First-principles data

With r2SCAN+rVV10, we obtain for tetragonal (P42/nmc) Hf0.5Zr0.5O2 with La on 6.25% of the cation sites and Ta on 6.25% of the cation sites (clamped to the polar phase's (001) plane at +2% biaxial strain, in its own lowest orientation, one quasi-random Hf14Zr14La2Ta2O64 cell) (remark: the tetragonal cell is distorted, and is tetragonal only on average) a CN_eff(La) of 6.9, a mean bond distance of La to its bonded neighbours of 2.379 angstrom, a CN_eff(Hf) of 6.4, a mean bond distance of Hf to its bonded neighbours of 2.118 angstrom, a CN_eff(Zr) of 6.3 and a mean bond distance of Zr to its bonded neighbours of 2.129 angstrom.

With r2SCAN+rVV10, we obtain for (La, Y)-codoped HfO2 in the antipolar Pbca structure (3.12% and 3.12% cation substitution, respectively, with compensating vacancies at 1.56% of O sites) (no applied stress, one SQS realization with cell contents Hf30LaYO63) a CN_eff(La) of 6.3, a mean bond distance of La to its bonded neighbours of 2.399 angstrom, a CN_eff(Hf) of 6.7, a mean bond distance of Hf to its bonded neighbours of 2.131 angstrom, a CN_eff(Y) of 6.8 and a mean bond distance of Y to its bonded neighbours of 2.262 angstrom.